DFT results

In3Ga2P3As2 [Imm2]
functional: HSE
remark: without LO-TO splitting
highest-frequency Γ mode without LO–TO splitting: 350 cm^-1

Ti₂Ru₄RhAl₃ [P4mm, No. 99]
functional: GGA-PBEsol
remark: without LO-TO splitting
highest-frequency Γ mode without LO–TO splitting: 378 cm^-1

Cu₂CdSnS₂Se₂ [Fmm2, No. 42]
functional: GGA-PBEsol
remark: without LO-TO splitting
highest-frequency Γ mode without LO–TO splitting: 307 cm^-1

HfTiAu2 [P4mm]
functional: r²SCAN
remark: without LO-TO splitting
highest-frequency Γ mode without LO–TO splitting: 253 cm^-1